First-principles data

compound, symmetry, method, remark, bulk modulus [GPa], lab value
NaLaAuBi, F-43m, PET-OMat-S (machine-learned potential), -, 42, -
MnPd₅, No. 189, r²SCAN, not the ground state, 168, -
NiPtSi, No. 131, GAM, -, 185, -
CuLaO₂, No. 194, PET-MAD-S 1.6+D3(BJ) (machine-learned potential), -, 107, "CuLaO2 (delafossite, rhombohedral, R-3m): bulk modulus = 154 GPa (powder, high-pressure XRD)"
AlCo₃Ga₂, No. 164, PBEsol, -, 200, -
InPtRh₂, No. 139, PBEsol, -, 224, -
ordered Mg₀.₈Zn₀.₂S, No. 119, PET-OMat-S (machine-learned potential), -, 57, -
Li2HgSiS3Te, Cm, MACE-MPA-0 (machine-learned potential), -, 31, -
AgAl₃Ti₄, No. 139, PBEsol, -, 122, -
Al₂O₅Sn, No. 63, rigid-ion Morse (force field), -, 190, -
VRuCuZn, F-43m, MACE-MPA-0 (machine-learned potential), doubtful: the cell is unstable against strain in DFT, 167, -
Ir₃Ti₄V, No. 139, PBEsol, -, 228, -